Computed values

- chlorine substituting for oxygen in amorphous indium gallium zinc oxide (In:Ga:Zn = 5:1:3), mean value over the sites: HISS (remark: a learned potential made the glass; not checked against measurements; the sites that gave a value needn't be typical) reaction energy for filling the oxygen vacancy with ½Cl2 (charge state 0 → +1, Fermi level at the CBM, negative if favorable) -1.52 eV, reaction energy for filling the oxygen vacancy with ½Cl2 (charge state +2 → +1, Fermi level at the CBM, negative if favorable) -1.79 eV
- amorphous hydrogenated carbon (a-C:H) containing 36 at.% hydrogen (C96H54 model), reaction C=C + NH3 → C(NH2)-CH of one molecule with one C=C bond, at one 1.34 Å bond picked as typical, with the attacked C bonded to 1 H and 2 C, and the double bond's other C to 3 C at angles of 117° and 126° to the bond: PBE0-D3(BJ) on r²SCAN+rVV10 geometries (remark: not checked against measurements; the glass is a bond-switching model) reactant complex energy with respect to the isolated molecule and the empty glass 0.60 eV
- the gas-phase ligand exchange SnH2(CH3)2 + BH3 → SnH3(CH3) + BH2CH3: ωB97X-D3(BJ) activation entropy ΔS‡ at 298 K and 1 bar for the singlet pathway from isolated reactants -145.3 J/(mol K), ΔE_ZPE (singlet TS minus separated reactants) 13.6 kJ mol⁻¹
- inward boron diffusion at NiSi2(111) (Si-terminated), 2.0 B/nm², most stable site at depth ≤ 2.58 Å → most stable site at 2.58–5.16 Å depth: RPBE on rescaled rev-vdW-DF2 geometries (remark: not checked against measurements; a host atom moved far off its site; metastable, as a structure with a displaced host atom lies lower; a lower minimum on the outer side makes the barrier from there higher; the saddle leads to a state with a displaced host atom) effective barrier for the overall process, ZPE not included 0.84 eV
- zircon-type ZrSiO4, Pd at an interstitial site: G0W0 from r²SCAN + r²SCAN relaxation energies (remark: a lower state may be missing; less sure for a partly filled d or f shell; the host's gap may be too narrow; not converged with the cell's size; not checked against measurements) (2+/1+) charge transition level above the VBM 2.44 eV, (1+/0) charge transition level above the VBM 3.77 eV, (0/2-) charge transition level above the VBM 5.79 eV
- Be at an Pd site in a-Pd80Si20, averaged over the different sites: PBEsol on r²SCAN geometries (remark: not checked against measurements; a learned potential made the glass; sites were chosen for an easy hop of the host's atom) vacancy-mediated migration barrier into an adjacent Pd vacancy 0.55 eV
- gas-phase abstraction W((CH3)3CN)2(N(CH3)2)2 + H → W(CH3C(CH2)(CH3)N)((CH3)3CN)(N(CH3)2)2 + H2: r²SCAN-D4//ωB97X-D3(BJ) (remark: the same calculation in ωB97M-V missed its lab check on transition metals' reaction enthalpies) heat of reaction ΔH at 298 K -20.9 kJ mol⁻¹
- gaseous Ru(CO)4(PMe3), name: tetracarbonyl(trimethylphosphine)ruthenium: G0W0@ωB97X-D3(BJ)//ωB97X-D3(BJ) (remark: not checked against measurements) vertical ionization energy from occupied level 7 (counted from the HOMO, degenerate levels as one) 14.7 eV, vertical ionization energy from occupied level 8 (counted from the HOMO, degenerate levels as one) 15.0 eV, vertical ionization energy from occupied level 9 (counted from the HOMO, degenerate levels as one) 15.1 eV, vertical ionization energy from occupied level 10 (counted from the HOMO, degenerate levels as one) 15.5 eV, vertical ionization energy from occupied level 11 (counted from the HOMO, degenerate levels as one) 15.8 eV, vertical ionization energy from occupied level 12 (counted from the HOMO, degenerate levels as one) 16.1 eV
- a-InGaZnO4 with 6.9 surface OH sites per nm², band of the bend of OH bonded to Ga and In (one mode per cell) at the reacting site before the step O-Si(SiCl3)Cl2* + H2O → O-Si(SiCl3)Cl(OH)* + HCl (earlier: Si2Cl6 binds at O-H and loses Cl as HCl; SiCl3 = trichlorosilyl), slab model with a cell area of 1.2 nm²: PBEsol (remark: not checked against measurements; one small patch, and a learned potential made the glass) IIR per cell (E ⊥ surface) 0.3 km/mol
- (0001) surface of β-Si3N4 with OH and NH coverages of 6.0 and 6.0 nm⁻², ordered monolayer of the aminosilane C10H12F5NSi (O-H* + R-SiMe2(NMe2) → O-SiMe2R* + HNMe2, R = pentafluorophenyl), coverage 2 molecules nm⁻², 1 per surface cell: BEEF-vdW on rev-vdW-DF2 geometries (remark: this kind of calculation missed its lab check; such changes were mostly too negative) vacuum level shift ΔE_vac on coating, excluding band bending -0.52 eV
- reaction Ru(PhEt)(chd)(g) → Ru(s) + PhEt(g) + chd(g), PhEt: ethylbenzene, chd: 1,3-cyclohexadiene: ωB97M(2) with measured sublimation enthalpies (remark: the same calculation in ωB97M-V missed its lab check) reaction enthalpy at 298 K -0.14 eV
- reaction Ir(Me-amd)(CO)2* → Ir(Me-amd)(CO)* + CO* on Ir(111) precovered with 5.6 NH per nm², 1.61 nm² cell, Me-amd: N,N'-dimethylacetamidinate: harmonic transition-state theory on r²SCAN+rVV10//rev-vdW-DF2 (remark: the same calculation in rev-vdW-DF2 missed its lab check on clean surfaces' barriers; the layer has a lower arrangement that the search missed; the saddle has no imaginary mode on a rigid slab; the layer rearranges into a higher form than its reference, and a lower one may exist; the search may have missed a lower arrangement of the layer; may be too fast, as any rise to the separated fragments isn't counted) decadic logarithm of the forward rate coefficient in s⁻¹ at 200 °C 8.3, decadic logarithm of the forward rate coefficient in s⁻¹ at 300 °C 9.1, decadic logarithm of the forward rate coefficient in s⁻¹ at 400 °C 9.7, log10(sr) at 300 °C, with sr the reactive sticking coefficient without blocking by the layer 0.0
- h-BN (#194), O dopant on a N site complexed with a Mg dopant on a B site, at the measured lattice, charge +1, spin 1/2, about Cs symmetry, nucleus: N with 3 B at 1.44 to 1.45 Å, 2.43 Å from the atom with the most spin, mean of 2 alike, the lower in isotropic coupling's size of 2 such: PBEsol on HSE06 geometries (remark: the sign means little, as η is near 1) e²Qq/h (¹⁴N) 0.32 MHz
- a-In–Ga–Zn–O with cation ratio In:Ga:Zn = 2:3:1, O atom (neighbours Ga at 1.84 Å (which has 4 O), Ga at 1.95 Å (4 O), In at 2.12 Å (6 O); 2.35 Å from the defect) at interstitial H (charge -1; as H on metal; nearest metals Zn at 1.6 Å, Ga at 1.7 Å, Ga at 3.2 Å, Ga at 3.5 Å and Zn at 3.6 Å): r2SCAN (remark: such values missed their lab check; a learned potential made the glass; usually not the lowest form at this charge) ¹⁷O C_Q 6.08 MHz, quadrupole asymmetry parameter η 0.47
- bare NiAl(110), surface Al atom (bonded to 6 Ni and 4 Al, and to O of the adsorbate; 0.1 Å above the adsorbate-free surface's top heavy atom) beside intact adsorbed phenol, coverage 1.08 per nm²: PBEsol ΔSCF on r²SCAN+rVV10 geometries (remark: its lab check passed, but had no case like this) Al 2p3/2 relative binding energy (substrate line set to zero) 0.31 eV
- OH-functionalized amorphous SiO2 (4.1 groups/nm²), reaction O-H* + O-InEt2* → (O)2InEt* + C2H6 (later ligand exchange; following O-H* + InEt3 → O-InEt2* + C2H6; the grafted In is bonded to one O and one OH of the surface), computational cell spanning 1.45 nm^2: HSE06-D3(BJ)//r²SCAN+rVV10 with a CCSD(T) cluster correction (remark: r2SCAN+rVV10 missed its lab check on barriers; one patch of a glass that a learned potential made) activation energy 1.41 eV, reverse barrier height measured from the adsorbed product state 1.66 eV
- Ge(100)-(2×1) surface with one OH and one H per dimer (all OH on the same side of the dimer row), etch step (*Ge)2(*GeH)Ge(OH) + HCl(g) → (*Ge)2GeCl(OH) + *GeH2 (HCl breaking the Ge-Ge dimer bond), reacting Ge with initial Ge–O 1.80 Å and Ge–Ge 2.44, 2.45, 2.51 Å, 2.51 Å bond cleaved, 1.28 nm² supercell: r²SCAN+rVV10 (remark: its k-points omit Γ, so the gap may be too wide) slab HOMO energy vs. vacuum before the reaction step -5.08 eV, lowest unoccupied level of the slab relative to the vacuum level before reaction -3.68 eV
- InMe3 adsorbed on hydroxylated MgO(111), with 13.1 bridging OH per nm², 1.09 intact molecules per nm²: RPBE-D3//r²SCAN+rVV10 (remark: not checked against measurements) E_ads (negative for stable adsorption) -1.18 eV
- TiSi2 (#63), Ca diffusing by the vacancy mechanism, Si-site substitution plus Si vacancy, a < c < b cell convention, element-rich limits at the elemental phases or spontaneous vacancy onset, ignoring other compounds: PBEsol on r²SCAN geometries (remark: the same calculation in r2SCAN missed its lab check; diffusion in real samples may be far faster) activation energy of diffusion with equilibrium vacancies, Ti-rich 0.55 eV, activation energy of diffusion with equilibrium vacancies, Si-rich 1.56 eV
- 4H-SiC (P63mc), N on C's site next to a vacancy of C, on the hexagonal site of C and the quasi-cubic site of C, net spin 0 μB at charge +1 and 1 μB at charge 0, in a metastable form at charge +1: HISS + one-dimensional multiphonon theory with HSE06 coupling (remark: from an extrapolated curve; other routes probably dominate; such values missed their lab check badly, and real capture can be far faster) direct multiphonon-emission cross section for conduction-band electron capture at 300 K, q = +1 4.1e-20 cm²
- SiHI2 adsorption on the Ru/Si-terminated CsCl-type RuSi(110) surface bearing 7.2 Cl per nm², periodic surface cell of 0.97 square nanometres: r²SCAN+rVV10//rev-vdW-DF2 (remark: the same calculation in rev-vdW-DF2 missed its lab check on clean surfaces; the layer rearranges into a higher form than its reference, and a lower one may exist) formation energy relative to HI(g), SiH4(g) and H2(g) -2.10 eV, weakening of adsorption relative to the clean surface (positive if weaker) 1.54 eV
- dissociation of adsorbed SiH3CH3 into SiH2CH3* and H* on Si-terminated CoSi2(111) bearing 6.3 CH2CHCH2 per nm², periodic surface cell of 1.12 square nanometres: r²SCAN+rVV10//rev-vdW-DF2 (remark: not checked against measurements; the surface itself rearranges; the layer rearranges into a higher form than its reference, and a lower one may exist; the search may have missed a lower arrangement of the layer) energy of reaction with all species adsorbed separately 0.53 eV
- a free-standing (001) film of 6 cation layers cut from monoclinic (P21/c) HfO2, 2×1 cell, bare, doped with 2 Nd for Hf and 1 O vacancy per 53 Å² cell, dopants in the second cation layer: PBEsol on r²SCAN+rVV10 geometries (remark: the same calculation in r2SCAN+rVV10 missed its lab check; the doped film is only metastable with the dopants in the middle) energy of segregation from the centre of the film (negative if favourable) -0.297 eV per Nd
- reaction Al(C2H5)3* → Al(C2H5)2* + C2H5* on Al-terminated RuAl(100) precovered with 1.9 dmbd per nm², 1.61 nm² cell, dmbd: 2,3-dimethylbutadiene: RPBE//rev-vdW-DF2 (remark: the layer rearranges into a higher form than its reference, and a lower one may exist) energy of the activated complex relative to the reactant in the gas phase 2.53 eV